HSE06 hybrid DFT predicts that NbTi4Ge3(101) surface (space group I4/mcm, #140) (6.8 Å film) (remark: doubtful: it includes the strain energy of another functional's geometry) has a specific surface energy of 1.93 J/m^2.

WC predicts that RhKSe2(11-20) surface (space group P-3m1, #164) (9.6 Å film) (remark: doubtful: it includes the strain energy of another functional's geometry) has a specific surface energy of 0.78 J/m^2.

PET-OMAD-S (machine-learned potential) gives NiAs-type cobalt(II) sulfide(10-10) surface (space group P63/mmc, #194) (8.6 Å film) a specific surface energy of 0.58 J/m^2.

EAM (force field) gives AgAu4(110) surface (space group C2/m, #12) (6.9 Å film) (remark: doubtful) a specific surface energy of 1.22 J/m^2.

TM gives CdPb4S5(110) surface (space group I4, #79) (6.5 Å film) (remark: doubtful: it includes the strain energy of another functional's geometry) a specific surface energy of 0.32 J/m^2.

PET-MAD-S 1.6 (machine-learned potential) gives SnAgMg(110) surface (space group F-43m, #216) (4.6 Å film) a specific surface energy of 0.83 J/m^2.

r2SCAN+SOC gives ordered Ta0.5Nb0.5Mo(010) surface (space group Cmm2, #35) (9.2 Å film) (remark: doubtful: it includes the strain energy of another functional's geometry) a specific surface energy of 2.67 J/m^2.

r2SCAN+rVV10 gives AlCo2Zr2(100) surface (space group P4/mbm, #127) (6.9 Å film) a specific surface energy of 2.39 J/m^2.

PET-OMat-S (machine-learned potential) predicts that WSi2C3(100) surface (space group I-4m2, #119) (4.7 Å film) has a specific surface energy of 1.89 J/m^2.

MACE-MPA-0 (machine-learned potential) gives In4ScY3(110) surface (space group P4/mmm, #123) (12.9 Å film) a specific surface energy of 0.90 J/m^2.

DFT-LDA gives SnIn2(110) surface (space group C2/m, #12) (8.4 Å film) (remark: doubtful: it includes the strain energy of another functional's geometry) a specific surface energy of 0.45 J/m^2.

PET-OMat-S (machine-learned potential) gives AuNiPdTi(100) surface (space group I-4m2, #119) (7.7 Å film) a specific surface energy of 1.82 J/m^2.

r2SCAN meta-GGA gives Cu4Pt3(100) surface (space group I4/mmm, #139) (6.8 Å film) a specific surface energy of 1.90 J/m^2.

DFT-LDA predicts that AlFe2(001) surface (space group I41/amd, #141) (16.7 Å film) (remark: doubtful: it includes the strain energy of another functional's geometry) has a specific surface energy of 2.13 J/m^2.

r2SCAN meta-GGA predicts that In3PdRh2Y3(10-10) surface (space group P-62m, #189) (19.4 Å film) has a specific surface energy of 1.35 J/m^2.

HSE12 predicts that InSc2N3(001) surface (space group Pmmn, #59) (9.6 Å film) (remark: doubtful: it includes the strain energy of another functional's geometry) has a specific surface energy of 2.04 J/m^2.

DFT-LDA predicts that Ga3N2P(11-20) surface (space group P3m1, #156) (8.5 Å film) (remark: doubtful: it includes the strain energy of another functional's geometry) has a specific surface energy of 0.88 J/m^2.

r2SCAN meta-GGA predicts that Mg2CaS3(010) surface (space group Immm, #71) (8.1 Å film) has a specific surface energy of 0.45 J/m^2.

HISS predicts that the (110) surface of SrY4In5 (space group P4/mmm) (10.6 Å film) (remark: doubtful: it includes the strain energy of another functional's geometry) has a specific surface energy of 0.81 J/m^2.

r2SCAN meta-GGA predicts that the (001) surface of Ti2Co7 (space group Fmmm) (17.4 Å film) (remark: doubtful) has a specific surface energy of 2.46 J/m^2.

GGA-PBEsol predicts that LaO2(100) surface (space group P-1, #2) (8.8 Å film) has a specific surface energy of 0.71 J/m^2.

HSE06 hybrid DFT predicts that the (100) surface of MgY4Te5 (space group I4/m) (9.6 Å film) (remark: doubtful: it includes the strain energy of another functional's geometry) has a specific surface energy of 0.46 J/m^2.

r2SCAN meta-GGA gives the (001) surface of Cr2AgS4 (space group C2/m) (5.3 Å film) (remark: doubtful: it includes the strain energy of another functional's geometry) a specific surface energy of 1.24 J/m^2.

MACE-MPA-0 (machine-learned potential) gives barium thioaluminate(100) surface (space group I422, #97) (7.7 Å film) a specific surface energy of 0.24 J/m^2.

PET-OMat-S (machine-learned potential) gives Pd4Te(110) surface (space group P-421c, #114) (15.2 Å film) a specific surface energy of 0.52 J/m^2.

PET-OMat-S (machine-learned potential) predicts that the (100) surface of Tl2MnSiSe4 (space group I-42m) (7.9 Å film) (remark: not the ground state) has a specific surface energy of 0.11 J/m^2.

HSE06 hybrid DFT gives the (100) surface of Ta4WC5 (space group C2/m) (9.0 Å film) (remark: doubtful: it includes the strain energy of another functional's geometry) a specific surface energy of 3.35 J/m^2.

mBEEF gives AuRbC2(110) surface (space group P4/mmm, #123) (9.5 Å film) (remark: doubtful: it includes the strain energy of another functional's geometry) a specific surface energy of 0.16 J/m^2.

r2SCAN meta-GGA predicts that Al4Co5Ta(110) surface (space group P4/mmm, #123) (7.9 Å film) has a specific surface energy of 2.56 J/m^2.

GGA-PBEsol predicts that RuTa8(100) surface (space group I4/mmm, #139) (9.7 Å film) has a specific surface energy of 3.17 J/m^2.

MEAM (force field) gives Ni4Pt7(100) surface (space group P-1, #2) (4.5 Å film) a specific surface energy of 2.03 J/m^2.

r2SCAN meta-GGA gives double perovskite PtLa2MgO6(010) surface (8.5 Å film) a specific surface energy of 1.61 J/m^2.